Simulation summary

crystal & space group & case & theory & remark & result \\
\hline
Zr₃SiC & Cmcm & - & DFT-r2SCAN & - & root mean square Fermi speed 0.43 ×10⁶ m/s; coupling weighted logarithmic mean phonon energy 24 meV; coupling weighted root mean square phonon energy 31 meV; lambda times mean square phonon energy 370 meV²; phonon energy below which half of lambda lies 22 meV; highest phonon energy 74 meV \\
Pr₂ZrS₅ & Pnma & 300 K & DFT-r2SCAN & - & median free path (heat carriers) 37 nm; median speed (heat carriers) 2.6 km/s; median lifetime (heat carriers) 12 ps \\
ErVO4 & I41/a & - & DFT-r2SCAN & - & electron Frohlich coupling 3.85; electron polaron binding 259 meV; electron polaron mass 7.4 m_e; hole Frohlich coupling 3.93; hole polaron binding 265 meV; hole polaron mass 9.5 m_e \\
SrSnTeO₆ & P312 & - & DFT-r2SCAN & signs depend on the cell's orientation & second-harmonic coefficient (d22) 0.50 pm/V \\